Computed values

## hexagonal La2O3 [P-3m1], interstitial H, charge -1, D3d symmetry, local vibrational mode: the 2nd highest of 3
r2SCAN meta-GGA results
change in harmonic wavenumber upon deuteration at the defect's H site: -148.9 1/cm
H/D wavenumber ratio in the harmonic approximation on deuteration of the defect: 1.250

## wurtzite gallium(III) nitride [P6₃mc], complex formed by phosphorus at the nitrogen position and fluorine at an interstitial site, charge +3, C1 symmetry, local vibrational mode: the highest of 5, mainly a stretch of N-P
r2SCAN meta-GGA results
remark: the structure may be metastable in r2SCAN
harmonic wavenumber shift Δν for ¹⁵N-for-¹⁴N substitution at one nitrogen atom 1.71 Å from the defect's phosphorus: -20.2 1/cm

## HfO₂ (hafnium dioxide) [Pca2₁], complex formed by carbon at the oxygen position and silicon at the hafnium position, charge -2, at a 4-fold site of O, C1 symmetry, local vibrational mode: the highest of 2, mainly a stretch of Si-C
r2SCAN meta-GGA results
remark: its lab check passed, but had no case like this
²⁸Si→³⁰Si isotope shift of the harmonic frequency for the defect's Si atom: -3.1 1/cm
¹²C→¹³C isotope shift of the harmonic frequency for the defect's C atom: -23.5 1/cm

## HfZrO₄ (hafnium zirconate) [Pc], complex formed by carbon at the oxygen position and nitrogen at the oxygen position, polar orthorhombic phase, Hf and Zr in alternate (001) planes, charge +3, at a 4-fold site of O and a 3-fold site of O, C1 symmetry, local vibrational mode: the highest of 3, shared by the defect's C and N
r2SCAN meta-GGA results
remark: its lab check passed, but had no case like this; the structure may be metastable in r2SCAN
isotopic shift in harmonic frequency on replacing the defect's ¹⁴N with ¹⁵N: -21.3 1/cm
¹²C→¹³C isotope shift of the harmonic frequency for the defect's C atom: -30.0 1/cm

## B4 zinc(II) oxide, complex formed by copper at the zinc position and lithium at an interstitial site, charge 0, Cs symmetry, local vibrational mode: the 4th highest of 7
r2SCAN meta-GGA results
remark: its lab check passed, but had no case like this; may lie within the host's longitudinal optical band
change in harmonic vibrational wavenumber on substituting ⁶Li for ⁷Li in the defect: 12.4 1/cm

## ZnTe [F-43m], N on Te's site, charge -1, Td symmetry, local vibrational mode: the highest of 2, 3-fold degenerate
r2SCAN meta-GGA results
isotopic shift in harmonic frequency on replacing the defect's ¹⁴N with ¹⁵N: -15.9 1/cm

## zinc-blende SiGe, complex formed by boron at the germanium position and antimony at the silicon position, an ordered alloy, charge 0, C3v symmetry, local vibrational mode: the highest of 3, 2-fold degenerate
r2SCAN meta-GGA results
Δω_harm (¹¹B→¹⁰B at defect B): 24.5 1/cm

## wurtzite aluminium nitride, complex formed by boron at the aluminum position and a nitrogen monovacancy, charge +2, Cs symmetry, local vibrational mode: the 2nd highest of 2
r2SCAN meta-GGA results
Δω_harm (¹¹B→¹⁰B at defect B): 27.6 1/cm

## CaF2 [Fm-3m], O on F's site next to a vacancy of F, charge -1, C2v symmetry, local vibrational mode: the highest of 3
r2SCAN meta-GGA results
Δω_harm (¹⁶O → ¹⁸O at the defect O): -18.6 1/cm

## cubic gallium(III) arsenide, complex formed by antisite gallium on the arsenic sublattice and nitrogen at the arsenic position, charge -2, Cs symmetry, local vibrational mode: the 3rd highest of 3
r2SCAN meta-GGA results
isotopic shift in harmonic frequency on replacing the defect's ¹⁴N with ¹⁵N: -13.0 1/cm

## bixbyite In2O3 [Ia-3], N on O's site next to a vacancy of In, charge 0, C1 symmetry, local vibrational mode: the highest of 2, mainly a stretch of O-N
r2SCAN meta-GGA results
remark: its lab check passed, but had no case like this
isotopic shift in harmonic frequency on replacing the defect's ¹⁴N with ¹⁵N: -26.7 1/cm
harmonic isotopic shift on replacing ¹⁶O with ¹⁸O at a site 1.25 Å from the defect's N: -36.9 1/cm

## zinc-blende gallium(III) phosphide, complex formed by silicon at the gallium position and zinc at the gallium position, charge 0, Cs symmetry, local vibrational mode: the 3rd highest of 3
r2SCAN meta-GGA results
²⁸Si→³⁰Si isotope shift of the harmonic frequency for the defect's Si atom: -8.1 1/cm